First-principles data

C4 Cd3 Mg1 O12 (R3̄, rhombohedral) | r2SCAN | conduction-band effective mass parallel to the ab plane 0.50 m_e | electron effective mass along c 3.2 m_e
Fe-Ru compound Fe₃Ru (Pmmn, orthorhombic) | r2SCAN | mean atoms-in-molecules (AIM) charge on Fe 0.22 e | mean atoms-in-molecules (AIM) charge on Ru -0.67 e
ZrS₃ (zirconium trisulfide) (Cmcm, orthorhombic) | r2SCAN+rVV10 shifted to the HSE06 gap | n_∞ 2.69 | high-frequency relative permittivity 7.26 | RI at 589 nm 2.94 | long-wavelength Δn 0.217 | refractive-index anisotropy at 589 nm 0.366 | absorption threshold for vertical transitions at α = 1 μm⁻¹ 2.40 eV
Sr-Mg-Pt compound SrMgPt (Pnma, orthorhombic) | r2SCAN | density of states at the Fermi energy 0.31 per eV per atom
Mg-Pt-In compound Mg₃Pt₃In (R3̄m, rhombohedral) | r2SCAN | imaginary part of the dielectric constant due to interband transitions at 0.5 eV 99 | imaginary part of the dielectric constant due to interband transitions at 0.75 eV 58 | imaginary part of the dielectric constant due to interband transitions at 1 eV 32 | imaginary part of the dielectric constant due to interband transitions at 1.25 eV 21 | imaginary part of the dielectric constant due to interband transitions at 1.5 eV 18 | imaginary part of the dielectric constant due to interband transitions at 2 eV 13
U-Rh-Al compound URhAl (P6̄2m, hexagonal) | r2SCAN | ω_p 1.30 eV | r.m.s. Fermi speed 1.19 ×10⁵ m/s | resistivity–mean free path product (ρλ) 40.1 ×10⁻¹⁶ Ω m² | minimum plasma frequency 1.10 eV | plasma frequency along the direction where it is highest 1.38 eV | figure of merit ρλ along the optimal transport axis 37.1 ×10⁻¹⁶ Ω m²
C2 Eu1 K2 O6 (R3̄m, rhombohedral) | r2SCAN | m_e* 0.71 m_e
Ca₂Cu₄AuGe₃ (calcium copper gold germanide) (P4̄m2, tetragonal) | r2SCAN | imaginary part of the dielectric constant due to interband transitions at 0.5 eV 74 | imaginary part of the dielectric constant due to interband transitions at 0.75 eV 46 | imaginary part of the dielectric constant due to interband transitions at 1 eV 31 | imaginary part of the dielectric constant due to interband transitions at 1.25 eV 25 | imaginary part of the dielectric constant due to interband transitions at 1.5 eV 20 | imaginary part of the dielectric constant due to interband transitions at 2 eV 11
warwickite MgScO(BO₃) | r2SCAN shifted to the HSE06 gap | absorption threshold for vertical transitions at α = 1 μm⁻¹ 6.55 eV | theoretical absorption onset energy minus bandgap 0.13 eV | absorption threshold for vertical transitions at α = 10 μm⁻¹ 6.77 eV | optical absorption coefficient for vertical transitions at a wavelength of 589 nm 0.00 per μm | η_max of an ideal 0.5 μm thick solar cell (direct transitions only) 0.0 %
KTl₃In₂Br₆ (potassium thallium indium bromide) (C2/m, monoclinic) | r2SCAN+rVV10 | effective hole mass 2° away from the [101̄] direction 0.46 m_e | [101] hole mass 0.66 m_e | m*_h,b 1.0 m_e
Fe-Pd-Ag compound Fe₄Pd₁₅Ag (P4/mmm, tetragonal) | r2SCAN | Fe 3d partial density of states at the Fermi level per eV per Fe atom 0.36 | Pd 4d partial density of states at the Fermi level per eV per Pd atom 0.58 | Ag 4d partial density of states at the Fermi level per eV per Ag atom 0.10
C3 I2 O3 Os1 (C2/m, monoclinic) | r2SCAN+SOC | hole-band spin splitting 0.00 meV | VB spin-splitting coefficient α 0.00 eV Å | conduction band spin-splitting energy 0.00 meV | coefficient α of the linear-in-k spin splitting in the conduction band 0.00 eV Å
Ta-Fe-Al compound TaFe₂Al₅ (I4/mmm, tetragonal) | r2SCAN | Fe–Al nearest-neighbor distance 2.51 angstrom | Ta–Al nearest-neighbor distance 2.75 angstrom
Nb₄N₅ (niobium nitride) (I4/m, tetragonal) | r2SCAN | B_0 290 GPa
NaNb₂WO₈ (sodium niobium tungsten oxide) (P1̄, triclinic) | r2SCAN+U | Nb–O nearest-neighbor distance 1.88 angstrom | W–O nearest-neighbor distance 1.89 angstrom | Na–O nearest-neighbor distance 2.19 angstrom
LaSc2NiIr2Sn3 (Amm2), 119Sn Mössbauer spectrum | r2SCAN | site-averaged isomer shift δ_IS (CaSnO₃ or SnO₂ reference) 1.73 mm/s